| Crystal | Symmetry | Case | Method | Remark | Result |
|---|---|---|---|---|---|
| Ba2Ga3Al4Ge | P-4m2, no. 115 | neutral vacancy on the gallium sublattice (V_Ga) (4-fold site), 40 atoms/cell | PBEsol | - | average DOS within approximately ±0.4 eV of the Fermi level 0.300 states/eV per atom |
| Au7CuIn2Sb2 | C2/m, no. 12 | neutral copper self-interstitial (Cu_i), 24 atoms/cell | HISS | doubtful: the cells may differ in a second way, such as a distortion that only some of them made, so their differences needn't come from the stated change | average DOS within approximately ±0.4 eV of the Fermi level 0.298 states/eV per atom |
| W6Mo3Cr3C2N10 | Cm, no. 8 | - | r²SCAN | doubtful: the cells may be in different spin or electronic states, so their differences needn't come from the stated change | average DOS within approximately ±0.4 eV of the Fermi level 0.448 states/eV per atom; mixing energy relative to W2MoCrN4 and W2MoCrC4 in the P-62m structure -2.675 meV/atom |
| Mo2NiAl5 | P4/mmm, no. 123 | - | HSE06 | - | average DOS within approximately ±0.4 eV of the Fermi level 0.376 states/eV per atom |
| WMo5Co7 | R3m, no. 160 | tantalum substitutional on tungsten (Ta_W), on 1 of 4 sublattice sites | SOGGA11 | - | average DOS within approximately ±0.4 eV of the Fermi level 1.209 states/eV per atom; spin polarization near EF -2.82 %; total spin moment ms of the cell 4.066 Bohr magnetons; maximum local spin moment 0.612 Bohr magnetons |
| Mg3Co4Si4 | I-43m, no. 217 | cadmium substitutional on magnesium (Cd_Mg), on 1 of 12 sublattice sites | r²SCAN+SOC | - | average DOS within approximately ±0.4 eV of the Fermi level 0.403 states/eV per atom |
| CrTi2MoN4 | P3m1, no. 156 | - | r²SCAN | - | average DOS within approximately ±0.4 eV of the Fermi level 0.587 states/eV per atom |
| ScPd5Te | P4/mmm, no. 123 | - | MS-PBEl | - | average DOS within approximately ±0.4 eV of the Fermi level 0.371 states/eV per atom |
| Ag2GaAl6 | C2/m, no. 12 | neutral interstitial oxygen atom (O_i), 27 atoms/cell | PBEsol | doubtful | average DOS within approximately ±0.4 eV of the Fermi level 0.376 states/eV per atom |
| LaFe3Ge2 | P6_3/mmc, no. 194 | - | PBEsol | - | average DOS within approximately ±0.4 eV of the Fermi level 0.838 states/eV per atom; spin polarization near EF -22.08 %; maximum local spin moment 2.476 Bohr magnetons |
| Co3Pt5 | Cmmm, no. 65 | - | PBEsol | - | average DOS within approximately ±0.4 eV of the Fermi level 1.207 states/eV per atom; spin polarization near EF -45.56 %; maximum local spin moment 1.945 Bohr magnetons |
| Rh2NiInB | P4/mmm, no. 123 | - | HSE12 | - | average DOS within approximately ±0.4 eV of the Fermi level 0.120 states/eV per atom |